Crystal & Method & Distance to the nearest As atom (at the easiest hop's saddle) [Å] & Height above the clean surface's outermost atom (at the easiest hop's saddle) [Å] & Bader charge (at the easiest hop's saddle) [e] & Magnitude of its Hirshfeld spin moment (at the easiest hop's saddle) [μB] \\
\hline
a single Ga adatom on bare InAs(110) & r²SCAN+rVV10 & 2.72 & 1.23 & 0.31 & 0.37 \\